DFT results

crystal, space group, case, method, remark, electron affinity (EA) [eV]
Pb6S2SeTe3, C2/m, "(010) surface plane, d_slab = 13.2 Å", LDA, -, 4.0
Ga2AlNP2, I-4m2, "(100) surface plane, d_slab = 5.5 Å", r2SCAN, -, 4.6
ScSb5Se3Te6, Cm, "2D sheet, 2-layer", r2SCAN+D3(BJ), doubtful, 4.6
KLi2LuSb2, P-3m1, "(11-20) surface plane, d_slab = 11.5 Å", rMS-RPBEl, -, 2.6